Computed values

HSE06@PBE gives ZnWO4 (P2/c) a computed max. energy gap near EF of 4.778 eV and a computed E_gap (HOMO-LUMO) of 4.778 eV.

GGA-PBEsol gives MgCr2O4 (Fd-3m) (remark: not the ground state) a ΔEf of -2.26 eV/atom. In the lab, it shows a formation enthalpy of -1783.6 kJ/mol, or -2.6408 eV/atom (picrochromite, 298.15 K).